{"formula": "CdGd3O", "sg": "R-3m", "xc": "r2SCAN", "vt (polycrystal) [km/s]": 2.300, "Debye characteristic temperature from elastic data [K]": 268.8}
{"formula": "C₇H₁₃Cl₂N", "sg": "No. 19", "case": "under an applied pressure of 1 GPa", "xc": "HSE06+D3(BJ)", "remark": "doubtful: the cell isn't fully relaxed; without LO-TO splitting", "highest Γ-point phonon frequency [cm⁻¹]": 3179}
{"formula": "Cu₇Nb₆", "sg": "No. 166", "case": "lattice parameters set to Nb₆Pt₇ values", "xc": "r2SCAN", "theoretical E_gap [eV]": 0.00}
{"formula": "YS₂", "sg": "No. 12", "xc": "WC", "hole effective mass mh* harmonically averaged over directions [m_0]": 1.106}
{"formula": "La₅BaS₈", "sg": "No. 82", "xc": "PBEsol", "elastic stiffness constant C33 [GPa]": 143.4, "elastic stiffness constant C44 [GPa]": 36.39, "Poisson's ratio from the Hill-averaged bulk and shear moduli": 0.285, "longitudinal acoustic velocity (polycrystalline average) [km/s]": 4.847, "vt (polycrystal) [km/s]": 2.658, "Debye characteristic temperature from elastic data [K]": 307.8}
{"formula": "Pt₃Nb", "sg": "No. 221", "case": "under uniaxial strain of -0.75% in the [001] direction", "xc": "MACE-MPA-0 (machine-learned potential)", "energy relative to the unstrained structure [meV/atom]": 0.525, "uniaxial stress (+ tensile, − compressive) [GPa]": -1.395}
{"formula": "CsSrBr3", "sg": "P4/mbm", "xc": "PBEsol+D3", "cell volume per atom [Å3/atom]": 38.3}
{"formula": "Al₅Ga₂As₇", "sg": "No. 160", "xc": "PET-OMat-S (machine-learned potential)", "E_f [eV atom⁻¹]": -0.44}